compound  space group  functional  remark  surface energy [J m⁻²]
(11-23) InPb2Bi surface  #187  r²SCAN+rVV10  -  0.39
(30-2) HgGaAlGeP4 surface  #4  r²SCAN  -  0.67
(001) Rb6Mn2ZrO2F10 surface  #139  r²SCAN+U+rVV10  -  0.24
(321) Mg4Pt2H surface  #121  GGA-PBEsol  -  1.17
(106) Mg2BeSi3P6 surface  #122  r²SCAN  -  0.91
(116) Ag2CuSbTe4 surface  #121  r²SCAN+rVV10  perhaps lowered by a distortion  0.43
(311) AgInS2 surface  #227  r²SCAN  perhaps lowered by a distortion  0.43
(11-24) DyAlB4 surface  #191  r²SCAN  -  1.98